Computed values

According to MACE-MPA-0 (machine-learned potential), Ta3WTi2C6 in P-3m1, #164 (-1% strain applied along the [11-20] axis) has an E_strain of 1.533 meV per atom and a tension-positive uniaxial stress of -4.588 GPa.
According to AM05, Zr2RuGe2 in P4/mbm (+1% uniaxial strain along [110]) has a density of states N(E) averaged over approximately EF ± 0.2 eV of 0.357 states/eV per atom.